Calculated properties

Task: estimate the ωB97M-V//ωB97X-D3(BJ) result for gaseous Mo(dmae) (name: (2-dimethylaminoethoxo)molybdenum) (remark: a ground state's spin is unsure).
Answer: E$_{anion}$(relaxed) − E$_{anion}$(vertical attachment) for an anion that rearranges -0.21 eV

Q: What does ωB97M-V//ωB97X-D3(BJ) give for gaseous OsH (name: osmium monohydride) (remark: a ground state's spin is unsure)?
A: The anion relaxation energy (E$_{relaxed}$ − E$_{neutral}$ geometry) is 0.00 eV.

Task: estimate the ωB97M-V//ωB97X-D3(BJ) result for gaseous As(O)H2 (name: dihydridooxoarsenic).
Answer: anion relaxation energy (E$_{relaxed}$ − E$_{neutral}$ geometry) -0.21 eV

Q: What does ωB97M-V//ωB97X-D3(BJ) give for gaseous WCl5(OEt) (name: pentachloro(ethoxo)tungsten)?
A: The anion relaxation energy (E$_{relaxed}$ − E$_{neutral}$ geometry) is -0.24 eV.

Task: estimate the ωB97M-V//ωB97X-D3(BJ) result for gaseous ReH3 (name: rhenium trihydride) (remark: a ground state's spin is unsure; the ion may have a lower form).
Answer: anion relaxation energy (E$_{relaxed}$ − E$_{neutral}$ geometry) -0.10 eV

Task: estimate the ωB97M-V//ωB97X-D3(BJ) result for gaseous ZrCp(NH2) (name: amido(cyclopentadienyl)zirconium) (remark: a ground state's spin is unsure).
Answer: anion relaxation energy (E$_{relaxed}$ − E$_{neutral}$ geometry) -0.22 eV

Q: What does ωB97M-V//ωB97X-D3(BJ) give for gaseous FeI2(CO) (name: carbonyldiiodoiron)?
A: The anion relaxation energy (E$_{relaxed}$ − E$_{neutral}$ geometry) is -0.53 eV.

Task: estimate the ωB97M-V//ωB97X-D3(BJ) result for gaseous RuMeF (name: fluoro(methyl)ruthenium) (remark: a structure keeps a stray imaginary mode).
Answer: anion relaxation energy (E$_{relaxed}$ − E$_{neutral}$ geometry) -0.09 eV

Task: estimate the ωB97M-V//ωB97X-D3(BJ) result for gaseous TiHCl2 (name: dichlorohydridotitanium).
Answer: anion relaxation energy (E$_{relaxed}$ − E$_{neutral}$ geometry) -0.32 eV

Task: estimate the ωB97M-V//ωB97X-D3(BJ) result for gaseous TiOF (name: fluorooxotitanium) (remark: a ground state's spin is unsure).
Answer: anion relaxation energy (E$_{relaxed}$ − E$_{neutral}$ geometry) -0.08 eV

Q: What does ωB97M-V//ωB97X-D3(BJ) give for gaseous Ti(NEt2)2 (name: bis(diethylamido)titanium) (remark: spin-contaminated)?
A: The anion relaxation energy (E$_{relaxed}$ − E$_{neutral}$ geometry) is -0.06 eV.

Q: What does ωB97M-V//ωB97X-D3(BJ) give for gaseous SnF4(CO) (name: carbonyltetrafluorotin)?
A: The anion total energy change from the neutral's equilibrium geometry to its own (a weakly bound complex of fragments) is -1.33 eV.

Task: estimate the ωB97M-V//ωB97X-D3(BJ) result for gaseous GaO2 (name: gallium dioxide).
Answer: anion relaxation energy (E$_{relaxed}$ − E$_{neutral}$ geometry) -0.15 eV

Task: estimate the ωB97M-V//ωB97X-D3(BJ) result for gaseous RuS2 (name: ruthenium disulfide) (remark: a ground state's spin is unsure).
Answer: anion relaxation energy (E$_{relaxed}$ − E$_{neutral}$ geometry) -0.20 eV

Task: estimate the ωB97M-V//ωB97X-D3(BJ) result for gaseous SnCl2(OiPr) (name: dichloro(isopropoxo)tin).
Answer: anion relaxation energy (E$_{relaxed}$ − E$_{neutral}$ geometry) -0.90 eV

Task: estimate the ωB97M-V//ωB97X-D3(BJ) result for gaseous RuI2(CO) (name: carbonyldiiodoruthenium).
Answer: anion relaxation energy (E$_{relaxed}$ − E$_{neutral}$ geometry) -0.11 eV

Task: estimate the ωB97M-V//ωB97X-D3(BJ) result for gaseous HfCl4(C2H4) (name: tetrachloro(ethylene)hafnium).
Answer: anion relaxation energy (E$_{relaxed}$ − E$_{neutral}$ geometry) -1.19 eV

Q: What does ωB97M-V//ωB97X-D3(BJ) give for gaseous CoCl2(SMe2) (name: dichloro(dimethyl sulfide)cobalt)?
A: The anion relaxation energy (E$_{relaxed}$ − E$_{neutral}$ geometry) is -0.09 eV.

Q: What does ωB97M-V//ωB97X-D3(BJ) give for gaseous ZrH3 (name: zirconium trihydride) (remark: a ground state's spin is unsure)?
A: The anion relaxation energy (E$_{relaxed}$ − E$_{neutral}$ geometry) is -0.12 eV.

Q: What does ωB97M-V//ωB97X-D3(BJ) give for gaseous Zn(OEt) (name: ethoxozinc)?
A: The anion relaxation energy (E$_{relaxed}$ − E$_{neutral}$ geometry) is -0.21 eV.

Task: estimate the ωB97M-V//ωB97X-D3(BJ) result for gaseous Zr(NMe2)2 (name: bis(dimethylamido)zirconium) (remark: a ground state's spin is unsure; spin-contaminated).
Answer: anion relaxation energy (E$_{relaxed}$ − E$_{neutral}$ geometry) -0.11 eV

Task: estimate the ωB97M-V//ωB97X-D3(BJ) result for gaseous HfMe (name: methylhafnium) (remark: more diffuse functions might bind the anion more; the ion is at best metastable).
Answer: anion relaxation energy (E$_{relaxed}$ − E$_{neutral}$ geometry) -0.02 eV

Q: What does ωB97M-V//ωB97X-D3(BJ) give for gaseous Zr(SH) (name: (sulfanyl)zirconium) (remark: a ground state's spin is unsure; spin-contaminated; the neutral has a lower form)?
A: The E$_{anion}$(relaxed) − E$_{anion}$(vertical attachment) for an anion that rearranges is -1.52 eV.

Task: estimate the ωB97M-V//ωB97X-D3(BJ) result for gaseous RhOBr2 (name: dibromooxorhodium) (remark: spin-contaminated).
Answer: anion relaxation energy (E$_{relaxed}$ − E$_{neutral}$ geometry) -0.58 eV

Task: estimate the ωB97M-V//ωB97X-D3(BJ) result for gaseous RuBr2(CO) (name: dibromo(carbonyl)ruthenium).
Answer: anion relaxation energy (E$_{relaxed}$ − E$_{neutral}$ geometry) -0.12 eV

Task: estimate the ωB97M-V//ωB97X-D3(BJ) result for gaseous MoCp(CO)3 (name: tricarbonyl(cyclopentadienyl)molybdenum).
Answer: anion relaxation energy (E$_{relaxed}$ − E$_{neutral}$ geometry) -0.30 eV

Task: estimate the ωB97M-V//ωB97X-D3(BJ) result for gaseous ScH2 (name: scandium dihydride) (remark: spin-contaminated).
Answer: anion relaxation energy (E$_{relaxed}$ − E$_{neutral}$ geometry) -0.01 eV

Q: What does ωB97M-V//ωB97X-D3(BJ) give for gaseous MnOCl (name: chlorooxomanganese) (remark: spin-contaminated)?
A: The anion relaxation energy (E$_{relaxed}$ − E$_{neutral}$ geometry) is -0.16 eV.

Task: estimate the ωB97M-V//ωB97X-D3(BJ) result for gaseous Ru(NH2) (name: amidoruthenium) (remark: a ground state's spin is unsure; spin-contaminated).
Answer: anion relaxation energy (E$_{relaxed}$ − E$_{neutral}$ geometry) -0.04 eV

Task: estimate the ωB97M-V//ωB97X-D3(BJ) result for gaseous Cu(O2CH)2 (name: bis(formato)copper).
Answer: E$_{anion}$(relaxed) − E$_{anion}$(vertical attachment) for an anion that rearranges -1.36 eV

Q: What does ωB97M-V//ωB97X-D3(BJ) give for gaseous Nb(NtBu)H2 (name: (tert-butylimido)dihydridoniobium)?
A: The anion relaxation energy (E$_{relaxed}$ − E$_{neutral}$ geometry) is -0.51 eV.

Q: What does ωB97M-V//ωB97X-D3(BJ) give for gaseous ZrOI (name: iodooxozirconium) (remark: spin-contaminated)?
A: The anion relaxation energy (E$_{relaxed}$ − E$_{neutral}$ geometry) is -0.10 eV.